Computed values

- Na7Fe9O18 (space group P-1), (001) surface: r2SCAN+U+rVV10 surface energy σ 0.76 J/m2
- CuMg2AlS4(100) slab (space group Pmn2_1): DFT (r2SCAN) surface energy σ 0.63 J/m2
- Lu2MoO6(110) slab (space group C2/c): DFT (r2SCAN) surface energy σ 0.86 J/m2
- strontium sulphate(001) slab (space group I4_1/a): DFT (r2SCAN) surface energy σ 0.46 J/m2
- Cs2CaSnBr6 (space group P21/c), (100) surface, another cut: r2SCAN+rVV10 surface energy σ 0.21 J/m2
- Ca21HgSn6Te28(11-26) slab (space group R-3): DFT (r2SCAN) surface energy σ 0.37 J/m2
- MgPdBi(10-11) slab (space group P6_3/mmc): r2SCAN+rVV10 surface energy σ 0.31 J/m2
- La4Ir9B2(10-11) slab (space group P-3m1): r2SCAN+rVV10 surface energy σ 2.13 J/m2